LDA gives Fe substituting for W (6-fold site) in NbWS3Te (Pmm2) (25% Fe) an electronic DOS in a window of about ±0.4 eV centered on the Fermi energy of 0.414 states/eV per atom. HSE06 predicts that the (001) facet of zirconium ditelluride (C2/m, monoclinic) (d_slab = 14.5 Å) has an electronic DOS in a window of about ±0.2 eV centered on the Fermi energy of 0.245 states/eV per atom. PBEsol gives Ca2RuSi2 (C2/m) a volume per atom of 20.1 Å³/atom. HSE06 gives the (100) facet of HfSnGe2O8 (Imm2, orthorhombic) (d_slab = 9.8 Å) an E_vac − E_CBM of 5.44 eV. r2SCAN gives neutral antisite In on the Pt sublattice (In_Pt) in Mg3RhPt2In3 (P31m, trigonal) (54-atom simulation cell) an electronic DOS in a window of about ±0.4 eV centered on the Fermi energy of 0.381 states/eV per atom. WC gives Ca substituting for La in LaYAuSi3 (Fmmm) (1 in 4) an electronic DOS in a window of about ±0.4 eV centered on the Fermi energy of 0.359 states/eV per atom. PBEsol+DMFT gives a Fe substitutional on Cd (Fe_Cd) in chalcopyrite cadmium germanium arsenide (site fraction 1/8) a largest screened d-shell local moment in the paramagnetic phase of 3.810 μ_B and a maximum short-time (τ = 0) d-shell moment of 3.865 μ_B. PBEsol gives the (010) facet of Fe3Al2 (Fdd2, orthorhombic) (d_slab = 12.3 Å) a mean nearest-neighbour distance of 2.387 Å, a separation of the film's two opposite outermost atomic planes of 10.77 Å and a closest atom–atom distance of 2.261 Å. PBEsol predicts that a (001) film of La3Ga2Ge4 (about 8 Å thick (on the ordered crystal's own axes), with Zn for the outermost Ga) has a mean nearest-neighbour distance of 2.673 Å, an out-of-plane distance between the outermost atoms of 6.265 Å and a separation between a replacement atom and the closest atom in the rest of the thin film of 2.442 Å. HSE06 predicts that AlB3P3As (Pm, monoclinic) has a computed width of the largest electronic gap close to EF of 0.959 eV and a computed energy gap between occupied and unoccupied states of 0.959 eV. r2SCAN predicts that a neutral Sr monovacancy (V_Sr) (14-fold site) in Sr5Ga2Sb (Fmmm, orthorhombic) (32-site supercell, all Δμ = 0 relative to the elemental phases) has a formation energy of 0.77 eV. SOGGA gives the (110) facet of CaInClBr2 (Cmcm, orthorhombic) (d_slab = 12.2 Å) a VBM depth below vacuum of 5.84 eV.